Compound; Space group; Case; Functional; Remark; Result
cubic GaNi₄Sc; F4̄3m; neutral missing Ni atom (v_Ni), 24 atoms per supercell, pure elements as reference; PBEsol; -; defect formation energy 1.5 eV
Ta3NbMo4; P4/mmm; Ti substituting for Ta (site 3 of 3), 1 in 12; GAM; doubtful: it includes the strain energy of another functional's geometry; substitution energy E_sub 0.5 eV
monoclinic ordered Si₀.₅Ge₀.₅(010); P2₁/m; slab thickness 5.9 Å, H-passivated; LAK; -; ionisation energy 4.9 eV
rhombohedral Zn₅Cd₂S₇; R3m; neutral missing Cd atom (v_Cd) (site 1 of 2), periodic cell with 42 atoms; HSE06; doubtful: the moment doesn't fit the electron count, so bands are partly filled on this k-mesh; "computed largest spacing between adjacent energy levels near the Fermi level 2.013 eV; computed E_gap (HOMO-LUMO) 0.000 eV; total magnetization of the cell 1 μ_B; largest local spin magnetic moment μ_spin 0.168 μ_B"